glassy Ta0.73Y0.27O2.23; DFT (r2SCAN) (remark: a learned potential made the glass); ε_s 17.8
amorphous As23Se70Te7; DFT (r2SCAN) (remark: a learned potential made the glass); ε_s 13.3
glassy In0.71Ga0.23Sn0.06Ox; DFT (r2SCAN) (remark: a learned potential made the glass); ε_s 15.1
amorphous Zr38Ti9Te53 oxide; DFT (r2SCAN) (remark: a learned potential made the glass); ε_s 19.4
glassy Si0.68B0.2P0.12O1.96; DFT (r2SCAN) (remark: a learned potential made the glass); ε_s 3.85
amorphous Ge64Hf21Ti9Bi6 oxide; DFT (r2SCAN) (remark: a learned potential made the glass); ε_s 10.5
glassy Al0.41Zn0.39B0.2O1.305; DFT (r2SCAN) (remark: a learned potential made the glass); ε_s 8.91
glassy B0.62Al0.33Zr0.05O1.525; DFT (r2SCAN) (remark: a learned potential made the glass); ε_s 5.46